rhenium vanadium sulfide (ReVS4) in R3m by LDA -> electronic DOS in a window of about ±0.2 eV centered on the Fermi energy 0.862 states/eV per atom
monoclinic Co$_{3}$Cu$_{4}$Pt in P2/m, No. 10, (001) biaxial strain, ε = -1.6% by r2SCAN -> electronic DOS in a window of about ±0.2 eV centered on the Fermi energy 0.624 states/eV per atom, spin polarization near E$_{F}$ -52.81 %, maximum spin magnetic moment on a single atom 1.966 Bohr magnetons, E$_{strain}$ 2.699 meV/atom, half-trace of the in-plane stress tensor (compression negative) -2.218 GPa